Simulation summary

CdHfO3 (R-3) by r²SCAN (remark: without LO-TO splitting) -> highest phonon wavenumber at q = 0 (without LO–TO splitting) 654 1/cm
NdCuO2 (P63/mmc) by PBEsol (remark: without LO-TO splitting) -> highest phonon wavenumber at q = 0 (without LO–TO splitting) 719 1/cm
ScGaO3 (P63cm) by r²SCAN (remark: without LO-TO splitting) -> highest phonon wavenumber at q = 0 (without LO–TO splitting) 718 1/cm
GaAl2RhO6 (R-3, No. 148) by r²SCAN (remark: without LO-TO splitting) -> highest phonon wavenumber at q = 0 (without LO–TO splitting) 751 1/cm
Cs2ZnO2 (Ibam, No. 72) by r²SCAN (remark: without LO-TO splitting) -> highest phonon wavenumber at q = 0 (without LO–TO splitting) 469 1/cm
RbMgH3 (Pm-3m) by r²SCAN (remark: without LO-TO splitting) -> highest phonon wavenumber at q = 0 (without LO–TO splitting) 1071 1/cm
La2GaAlO6 (R-3) by r²SCAN (remark: without LO-TO splitting) -> highest phonon wavenumber at q = 0 (without LO–TO splitting) 745 1/cm